{"formula": "Ir3Cr", "sg": "Pm-3m", "case": "platinum substituting for chromium, doped with 11.1% platinum", "xc": "HSE06", "average DOS within approximately ±0.4 eV of the Fermi level [states/eV per atom]": 0.585, "spin polarization ratio near the Fermi energy [%]": 29.17, "net spin magnetisation per cell [μ_B]": 11.73, "highest spin magnetic moment among all atomic sites [μ_B]": 2.993}
{"formula": "Hg4CdSeTe4(100)", "sg": "Imm2", "case": "9.1 Å thick film", "xc": "LDA", "remark": "doubtful: it includes the strain energy of another functional's geometry", "E_surf [J/m²]": 0.27}
{"formula": "Al2S3(100)", "sg": "C2/m", "case": "14.9 Å thick film", "xc": "TM", "remark": "doubtful: it includes the strain energy of another functional's geometry", "E_surf [J/m²]": 0.35}
{"formula": "CaNi4Si2", "sg": "I4/mcm", "xc": "MGGAC", "average DOS within approximately ±0.4 eV of the Fermi level [states/eV per atom]": 0.576}
{"formula": "Al2Cu2Ni", "case": "(0001) surface slab, about 10 Å thick, orientation given in the ordered crystal's axes, with manganese in place of the outermost aluminum", "xc": "WC", "magnetic moment [μB/atom]": 1.47}
{"formula": "Ga4Al4Se7S", "sg": "P3m1", "case": "neutral Ga vacancy (site 4 of 4), 48-atom cell, from the pure elements", "xc": "SevenNet-l3i5+D3(BJ) (machine-learned potential)", "formation enthalpy [eV]": 1.35}
{"formula": "CuLiK4AsSb", "sg": "Cm", "xc": "PBEsol", "shear sound speed (polycrystalline) [km s⁻¹]": 1.797, "Debye temperature from elastic constants [K]": 190.7}
{"formula": "Mg5Si3", "sg": "I4/mcm", "case": "lead substituting for silicon (5-fold site), doped with 4.17% lead", "xc": "optB88-vdW", "average DOS within approximately ±0.4 eV of the Fermi level [states/eV per atom]": 0.360}